Simulation summary

At the CCSD(T)//ωB97X-D3(BJ) level, the formation of the FeCl(CO)⁺/Cl⁻ ion pair in electron collisions with free FeCl₂(CO) molecules (remark: not checked against measurements) shows a 0 K thermochemical limit for the reaction of 8.22 eV.

According to harmonic transition-state theory on rev-vdW-DF2, the MoSi₂(101̄1) surface reaction SiCl₃OH* → SiCl₂OH* + Cl* (hexagonal crystal structure, Si-terminated slab) (remark: this method missed its lab check on barriers) has a log₁₀ of the forward rate constant kf (s⁻¹) at 200 °C of 2.1, a log₁₀ of the forward rate constant kf (s⁻¹) at 300 °C of 3.8, a log₁₀ of the forward rate constant kf (s⁻¹) at 400 °C of 5.0, a log10 of the reverse rate coefficient in s⁻¹ per surface site at 300 °C, for unit coverages of the reacting species of -4.6 and a common logarithm of the reaction probability per molecule striking the surface from the gas at 300 °C of -8.4.

At the B3LYP-D4/C-PCM level, the aqueous reaction Si(OH)₂F-NHSiH₃ + F⁻ (Si–N cleavage, SiN_x cluster model) (with 3 extra explicit water molecules and 1 M etchant, via an associative route) (remark: this method missed its lab check; ωB97M-V's Si-N barriers are far below those from measured etch rates) shows a free-energy increase ΔG at 25 °C between the two states identified by ωB97M-V as setting the barrier of 52.7 kJ mol⁻¹.

At the LC-ωPBE-D3(BJ)/SMD//B3LYP-D4 level, aqueous Zr-O scission with the HF/H₃O⁺ pair as the etchant (Zr(OH)₂F-OZr(OH)₃ cluster for ZrO₂) (with 3 extra explicit solvent waters and 1 molar etchant (already assembled), an alternative to the lowest-lying pathway found, new ligand first attaches to the metal center) (remark: this method missed its lab check; the metal has fewer neighbors than in many solids, so may react far more easily than its film; the metal may hold too few waters; ωB97M-V's barriers on metals are below measured ones; forms with a further bridge, which can be much lower, were left out) shows an activation free energy at 25 °C (largest rise from the reactants or any earlier minimum) of 59.8 kJ mol⁻¹.

According to LAK on r2SCAN geometries, an In atom (bonded to 5 O; 2.93 Å from the defect) at an O vacancy (charge +2; the missing O was bonded to 2 In and 1 Ga; nearest metals Ga at 1.8 Å, In at 2.5 Å, In at 2.6 Å, In at 2.9 Å and In at 3.4 Å) in amorphous In-Ga oxide (In:Ga = 2:1) (remark: such values missed their lab check, which had only other elements; a learned potential made the glass; includes a lasting rearrangement of the glass) has a C_Q (e²qQ/h) of ¹¹⁵In of 198 MHz.

At the HSE level, the magnesium-fluorine pair (Mg(Si)–F(O)) in α-quartz silicon(IV) oxide (P3₂21) (charge state 0, total spin 1/2, approximate point group C1) (remark: HSE06, which gave the structure, may spread the hole too far) shows a net spin magnetization summed over all F sites of 0.00 electrons, a net spin magnetization summed over all Mg sites of -0.01 electrons, a net spin magnetization summed over all O sites of 1.01 electrons and a net spin magnetization summed over all Si sites of -0.01 electrons.

At the r2SCAN+rVV10//rev-vdW-DF2 level, the sublimation Ga2(tBu-dad)2H2(s) → Ga2(tBu-dad)2H2(g) (molecular crystal, P21/c, Z = 2 (primitive cell), ordered model of the disordered structure) (remark: the same calculation in rev-vdW-DF2 missed its lab check on differences between like compounds) shows a vibrationless sublimation energy Δ_subE at 0 K of 138.1 kJ mol⁻¹ and an estimated sublimation enthalpy ΔH_sub at 298 K (static ΔE_sub − 2RT) of 133.1 kJ mol⁻¹.

According to GGA-PBEsol, Al on Ni's site in Ni2Si (Pnma) (the 4c Ni site whose nearest neighbor is Si at 2.29 Å) (remark: not checked against measurements) has an E_f − E_f,min for Al sites, Ni-rich limit bounded by zero native defect formation energy of 2.82 eV, an E_f − E_f,min for Al sites, Si-rich limit bounded by zero native defect formation energy of 0.37 eV and a ΔEf relative to the most stable Al site (midpoint chemical potentials) of 1.19 eV.